Computed values

Crystal, Symmetry, Theory, Remark, Mean altermagnetic splitting in HSE06 [eV]
LuTiO₃ perovskite, -, a test of r2SCAN+U's magnetic order (no splitting calculated), not an altermagnet, 0.000
2H-BaCoO₃, "P6₃/mmc, hexagonal", a test of r2SCAN+U's magnetic order (no splitting calculated), -, 0.000
FeVF5, P42/mnm, HSE06 hybrid DFT, -, 0.012
VTcO₄, "I4₁md, tetragonal", a test of r2SCAN+U's magnetic order (no splitting calculated), not an altermagnet, 0.000
Ag₂CoAlF₇, "C2/c, monoclinic", a test of r2SCAN+U's magnetic order (no splitting calculated), not an altermagnet, 0.000
MgV2O4, I41/a, a test of r2SCAN+U's magnetic order (no splitting calculated), not an altermagnet, 0.000
Mn(SO₄)(OH), "C2/c, monoclinic", a test of r2SCAN+U's magnetic order (no splitting calculated), -, 0.000
O'3-NaNiO₂, "C2/m, monoclinic", a test of r2SCAN's magnetic order (no splitting calculated), -, 0.000
CsCeCl₃, "Pnma, orthorhombic", a test of r2SCAN+U's magnetic order (no splitting calculated), not an altermagnet, 0.000
NH₄CrI₃, "Cc, monoclinic", a study of an altermagnet's splitting in HSE06 (with r2SCAN+rVV10's k-mesh correction), from a coarse k-mesh, 0.046
Bi2FeMoO7, Cc, HSE06 hybrid DFT, -, 0.234
Cu₂ThO₄, "P4₂/nnm, tetragonal", a test of r2SCAN+U's magnetic order (no splitting calculated), not an altermagnet, 0.000
CuFeVO₅, "Pnnm, orthorhombic", a test of r2SCAN's magnetic order (no splitting calculated), not an altermagnet, 0.000
LaCoO₃, "Pnma, orthorhombic", HSE06 hybrid DFT, -, 0.022
K₄AgCuSiF₁₂, "I4₁md, tetragonal", HSE06 hybrid DFT, -, 0.161
Nb₃MoO₈, "Cm, monoclinic", a test of r2SCAN+U's magnetic order (no splitting calculated), not an altermagnet, 0.000